HSE06 on r²SCAN+rVV10 geometries predicts that the antipolar Pbca phase of Hf₀.₅Zr₀.₅O₂ with Yb substituted on 6.25% of the cation sites and 1.56% of the O sites vacant for charge compensation (fully relaxed, single Hf₁₅Zr₁₅Yb₂O₆₃ SQS) (remark: not checked against measurements) has a total energy relative to the ferroelectric orthorhombic phase (Pca21) of -7.2 meV per formula unit.

rev-vdW-DF2 predicts that a single Mo adatom on hydroxylated α-Al2O3(0001), with 15.3 bridging OH per nm² (unreacted with the surface) (remark: the same calculation in r2SCAN+rVV10 missed its lab check; rests on an intact structure that is metastable against reacting with the surface) has a binding energy relative to the free atom (positive = bound) of 0.52 eV.

optB88-vdW//r²SCAN+rVV10 predicts that the reaction O-H* + HfCp2Cl2 → O-Hf(C5H5)Cl2* + CpH (with further changes of bonds; HfCp2Cl2 = dichlorobis(cyclopentadienyl)hafnium) on amorphous TiO₂ with 4.1 OH/nm² (cell footprint 1.46 nm²) (remark: not checked against measurements; one patch of a glass that a learned potential made) has a reaction energy from the separated reactants to the adsorbed products of -1.20 eV.

B2GP-PLYP-D3(BJ)//ωB97X-D3(BJ) predicts that SiH₃O⁻ formation from ZnCl(OSiH₃) by gas-phase DEA with loss of neutral ZnCl (remark: not checked against measurements) has a thermodynamic threshold energy at 0 K of 1.23 eV.